First-principles data

With r2SCAN+rVV10, we obtain for pseudomorphic tungsten on silver (110) (2 monolayers) a work function of 4.04 eV, a shortest distance from the first layer to substrate Ag of 2.93 Å, a Bader charge per atom of the first layer of 0.21 e, a magnitude of the top layer's Hirshfeld spin moment per atom of 0.00 μB and a top layer's d-band centre relative to the Fermi level of 0.37 eV.
Calculations on a C atom (bonded to H and C, and to Si and Co of the surface; one of 2 alike) of intact adsorbed C2H2 on uncovered (111) face of CoSi2 with a terminal silicon–cobalt–silicon trilayer (coverage 0.91 per nm²) with r2SCAN ΔSCF on r2SCAN+rVV10 geometries (remark: not checked against measurements) yield a core-level C 1s binding-energy shift (relative to C bonded to H and C in gaseous C2H2, after adding the adsorbate-free surface's work function) of -2.74 eV, an initial-state part of the C 1s shift (relative to C bonded to H and C in gaseous C2H2, after adding the adsorbate-free surface's work function) of 1.47 eV and a final-state (screening) part of the C 1s shift (relative to C bonded to H and C in gaseous C2H2, after adding the adsorbate-free surface's work function) of -4.21 eV.
Calculations on substitutional Ga on the Ti site in rhombohedral lead zirconate titanate 50/50 (R3m) (with the pure elements as reservoirs) with HSE06 (remark: a hybrid suits this metal reservoir poorly; not checked against measurements) yield a formation energy with Fermi level in mid gap of 4.45 eV, a most stable charge with Fermi level in mid gap of -1 e and a formation energy with Fermi level at valence band top (charge -1) of 6.41 eV.
Calculations on polar orthorhombic (Pca21) HfO2 with Bi on 6.25% of the cation sites and compensating vacancies on 1.56% of the O sites (stress-free, one quasi-random Hf30Bi2O63 cell, uniform polarization reversal through the tetragonal structure) with LDA (remark: not checked against measurements; the tetragonal structure is distorted) yield a switching barrier of 79.4 meV per formula unit, an energy of the reversed state relative to the start, with the dopants left in place of 43.6 meV per formula unit and a spontaneous polarization (half the charge switched along c) of 50.8 μC/cm².
Calculations on the reaction O-H* + O-Hf(NEtMe)3* → (O)2Hf(NEtMe)2* + HNEtMe (later ligand exchange; following O-H* + Hf(NEtMe)4 → O-Hf(NEtMe)3* + HNEtMe; the grafted Hf is bonded to one O and one OH of the surface) on hydroxylated hexagonal La2O3(0001) surface with 10.0 OH/nm² (1.20 nm² cell) with rev-vdW-DF2//r2SCAN+rVV10 (remark: not checked against measurements) yield a reaction energy (to the separated products) of 0.22 eV, a reaction energy (to the separated products, at the best site found) of 0.15 eV, a reaction energy (to the adsorbed products, before desorption) of -0.46 eV and a desorption energy of the gaseous product of 0.69 eV.
With r2SCAN on HSE06 geometries, we obtain for the complex formed by interstitial F and substitutional N on the O site in cubic diindium trioxide (charge -1, spin 1/2, about C1 symmetry, nucleus: In with 5 O at 2.14 to 2.29 Å and 1 N at 2.18 Å, 2.18 Å from the atom with the most spin) (remark: a lower, rearranged state exists) a net spin on the atom (in its Voronoi cell) of -0.006 electrons.
Calculations on the reaction Ru(dmpd)2(g) + 9 H2(g) → Ru(s) + 4 C2H4(g) + 6 CH4(g) (dmpd: 2,4-dimethylpentadienyl) with r2SCAN+rVV10//rev-vdW-DF2 (remark: this method missed its lab check, putting depositions too far uphill) yield an electronic reaction energy of -5.16 eV, a reaction free energy with each gas at 1 bar (200 °C) of -5.24 eV, a reaction free energy with each gas at 1 bar (300 °C) of -5.48 eV and a reaction free energy with each gas at 1 bar (400 °C) of -5.68 eV.
Calculations on the band of the O-H stretch of hydrogen-bonded OH bonded to two Hf (the lower in wavenumber of 2 such; one mode per cell) at the reacting site before the step (O)2HfCl2* + H2O → (O)2HfCl(OH)* + HCl (earlier: HfCl4 binds at O-H and loses Cl as HCl, then the grafted group loses Cl as HCl to another O-H) on hydroxylated m-HfO2(-111) surface (OH coverage: 2.3 nm⁻² terminal, 2.3 nm⁻² bridging) (1.3 nm² cell) with r2SCAN+rVV10 (remark: not checked against measurements) yield an infrared intensity (per cell, field normal to the surface) of 26 km/mol.
Calculations on a Zn atom (bonded to 4 O at 1.87 to 1.97 Å) in a-Ga-Zn-O (cation ratio Ga:Zn = 1:1) (defect-free, quenched sample 1) with r2SCAN with semicore states (remark: such values missed their lab check; a learned potential made the glass) yield a quadrupole coupling C_Q of ⁶⁷Zn of -19.6 MHz.
Calculations on the reaction ZrCl3* + F* + SiCl4(g) → ZrCl4* + SiFCl3(g) at a top Zr atom (originally bonded to 6 F) on β-ZrF4 (-111) surface (1.80 nm² cell) with RPBE//r2SCAN+rVV10 (remark: not checked against measurements; a state may be metastable) yield a reaction energy of the ligand's uptake of 0.80 eV.
With r2SCAN on r2SCAN+rVV10 geometries, we obtain for an O atom (bonded to H and C, and to Si of the surface) of intact adsorbed iPrOH on clean NiSi(010) slab (Miller indices referred to the Pnma cell with b shortest) (coverage 0.89 per nm²) (remark: the thin slab distorts; the surface is metastable, as it has a lower form) a Bader charge of O (ground state) of -1.34 e, a Bader charge of O (with the core hole, counting its charge) of -0.86 e and an adsorbate's gain of Bader electrons with the core hole (which overstates the charge transfer) of 0.44.
With DD-RSH-CAM, we obtain for Co on In's site in InAl7N8 (Cm) (an ordered alloy) (remark: less sure for a partly filled d or f shell; a charge may not be stable; this method missed its lab check) a transition level above valence band (+3/+1) of 0.04 eV and a transition level below conduction band (+3/+1) of 5.19 eV.
With LDA, we obtain for wurtzite AlN alloyed with B at 16.7% of cation sites, where B-containing and B-free basal cation planes alternate (stress-free, Al40B8N48 cell, single domain) (remark: the same calculation in r2SCAN+rVV10 missed its lab check) a piezoelectric constant d33 of 5.5 pm/V, a piezoelectric constant d31 of -2.2 pm/V, a piezoelectric constant d15 of -2.4 pm/V and a piezoelectric constant d33,f of a clamped film (along c) of 4.24 pm/V.
With ωB97X-D3(BJ), we obtain for gaseous ReOBr (name: bromooxorhenium) a harmonic wavenumber (mode 1 of 3 in ascending order) of 139 cm-1, a harmonic wavenumber (mode 2 of 3 in ascending order) of 290 cm-1 and a harmonic wavenumber (mode 3 of 3 in ascending order) of 1094 cm-1.
With HSE06-D3//r2SCAN+rVV10, we obtain for hexafluorobutadiene adsorbed on bare Cu2O(111) (coverage 0.81 per nm², intact) (remark: not checked against measurements; the surface is metastable, as it has a lower form; a bond of the surface opens) an adsorption energy (negative if bound) of -2.27 eV.
Calculations on the band of the symmetric Si-H stretch of SiH2 bonded to Cl and Ge (one mode per cell) at the reacting site after the step SiH2Cl2(g) → SiH2Cl* + Cl* (at two bonded surface atoms (bare Ge and bare Ge)) on otherwise H-covered Si(110) (1.3 nm² cell) with PBEsol (remark: not checked against measurements; the product may have lower forms; rough, from few k-points) yield an infrared intensity (per cell, summed over both in-plane directions) of 97 km/mol.
Calculations on the reaction BH3(g) → BH2* + H* (dissociative adsorption) at the two atoms of one dimer (bare Ge and bare Ge) on otherwise Cl-terminated Ge(001)-(2×1) (2.56 nm² cell) with HSE06-D3(BJ)//r2SCAN+rVV10 with a ωB97M-V cluster correction (remark: r2SCAN+rVV10 missed its lab check on barriers; other bonds change too) yield a reverse barrier of 0.24 eV.
Calculations on a Ga atom (bonded to 4 O; 3.53 Å from the defect) at an O vacancy holding one H (charge +1; as H on metal; the missing O was bonded to 3 Ga; nearest metals Ga at 1.8 Å, Ga at 2.0 Å, Ga at 2.3 Å, Zn at 3.2 Å and Ga at 3.3 Å) in a-Ga-Zn-O (cation ratio Ga:Zn = 2:1) with r2SCAN (remark: not checked against measurements; a learned potential made the glass; without the cell's charged background, about 0.2 eV higher per unit of positive charge; with the core hole its sign may differ) yield an initial-state Ga 1s binding-energy shift (relative to its element's mean in the defect-free film) of 0.08 eV and an initial-state Ga 1s binding-energy shift (relative to the same atom without the defect) of 0.00 eV.
With rev-vdW-DF2, we obtain for CH2CCHC adsorbed on Al-terminated θ-CuAl2(001) (remark: this method missed its lab check; the surface itself rearranges) a formation energy (against CH4(g) and H2(g)) of 4.85 eV.
Calculations on a single tungsten adatom on Cu(100) whose surface layer is a quarter Si with r2SCAN+rVV10 (remark: this method missed its lab check on metal adatoms; functionals disagree on its spin; the added element's arrangement is assumed; one such structure, met by chance) yield an adsorption energy from the free atom, once it has entered or rearranged the surface of -5.552 eV.
Calculations on the aqueous half-reaction [Ce(NH3)(H2O)8]⁴⁺ + e⁻ ⇌ [Ce(NH3)(H2O)8]³⁺ with ωB97M-V/SMD//B3LYP-D4 with no outer waters and a literature proton hydration energy (remark: this method missed its lab check; the method's mean absolute error on like measurements is 0.49 V) yield a standard reduction potential vs SHE of 2.76 V.
Calculations on the gas-phase dissociative ionization e⁻ + As(SiMe3)Cl2 → AsCl2 + SiMe3⁺ + 2 e⁻ with PBE0-D3(BJ)//ωB97X-D3(BJ) (remark: not checked against measurements) yield a thermochemical threshold energy at 0 K of 8.93 eV.
With r2SCAN on r2SCAN+rVV10 geometries, we obtain for the reaction Si-O + HF → Si-F + H-O of one molecule with one Si-O bond in Si44O66 model of amorphous SiOₓ with x = 1.5 (at one 1.63 Å bond picked as typical, with the attacked Si bonded to 3 O and 1 Si, and the leaving O to 2 Si at an angle of 137° to the bond) (remark: barely checked against measurements; the glass is a bond-switching model; probably about 0.2 eV too low, to judge by coupled cluster on molecules) a transition-state energy (relative to the free gas and the empty glass) of 1.07 eV and an activation barrier (from the molecule's lowest state beside the bond) of 1.49 eV.
Calculations on the insertion reaction Si2H6 + SiH2 → Si3H8 in the gas phase with PBE0-D3(BJ) on a saddle from the learned potential OrbMol-v2 (remark: not checked against measurements; DFT didn't confirm this saddle) yield a transition-state electronic energy relative to the separated reactants (singlet path) of -89.3 kJ/mol.